| Compound | System | Functional | Remark | Result |
|---|---|---|---|---|
| amorphous SiO$_2$ with 4.1×10¹⁴ OH/cm² | reaction O-H* + O-Cu(hfac)* → (O)2Cu* + Hhfac (later ligand exchange; following O-H* + Cu(hfac)2 → O-Cu(hfac)* + Hhfac; the grafted Cu is bonded to one O and one OH of the surface), cell cross-section 1.45 nm² parallel to the surface | transition-state theory on RPBE//r2SCAN+rVV10 | r2SCAN+rVV10 missed its lab check on barriers; a higher saddle may lie on the way; a lower path may exist; may be largely strain; one patch of a glass that a learned potential made | log10 of the rate constant of crossing the barrier in s⁻¹ (100 °C) -8.6; log10 of the rate constant of crossing the barrier in s⁻¹ (200 °C) -4.1; log10 of the rate constant of crossing the barrier in s⁻¹ (300 °C) -1.2; log10 of the rate constant of crossing the barrier in s⁻¹ (400 °C) 0.9 |
| clean Ge(001)-(2×1) apart from the reaction site | reaction SnH3* → SnH2* + H* (decomposition of an adsorbed fragment; the group's H moves to a surface Ge atom that is bonded to its site, and its Sn atom bonds to a surface Ge atom that is bonded to its site) at neighbouring atoms of two dimers in one row (Ge-SnH3 and Ge-H), cell cross-section 2.56 nm² parallel to the surface | transition-state theory on rev-vdW-DF2//r2SCAN+rVV10 | r2SCAN+rVV10 missed its lab check on barriers; a state with two lone dangling bonds may have a lower, spin-polarized form | log10 of the rate constant of crossing the barrier in s⁻¹ (300 °C) 10.4; log10 of the rate constant of crossing the barrier in s⁻¹ (400 °C) 10.7; log10 of the rate constant of crossing the barrier in s⁻¹ (500 °C) 10.9 |
| dimerized silicon (100)-(2×1) with one Si–H bond per dimer atom | reaction Si-H* + GaMe3 → Si-Me* + GaHMe2 (ligand's swap with surface hydrogen), calculated in a cell of 1.18 square nanometers | transition-state theory on HSE06-D3(BJ)//r2SCAN+rVV10 | not checked against measurements | log10 of the rate constant of crossing the barrier in s⁻¹ (from the adsorbed state, 300 °C) 1.2; log10 of the rate constant of crossing the barrier in s⁻¹ (from the adsorbed state, 400 °C) 2.7 |